- MnBaBr₅ in C2/c, #15: r2SCAN+U+rVV10 electron effective mass along b 1.1 mₑ
- ScKGe₂Cl₈ in P1̄, #2: r2SCAN+rVV10 me* (11° from [11̄1̄]) 1.3 mₑ, me* (22° from [111]) 3.7 mₑ, me* (10° from [011̄]) 32 mₑ
- V₂Ni₃Se₈ in Pbam, #55: r2SCAN meta-GGA electron effective mass along the c axis 0.65 mₑ, electron effective mass me* along the a direction 2.1 mₑ, electron effective mass along b 4.0 mₑ
- UIBr₆ in C2/m, #12: r2SCAN+rVV10 electron effective mass perpendicular to the ab plane 1.1 mₑ, electron effective mass me* along the a direction 4.9 mₑ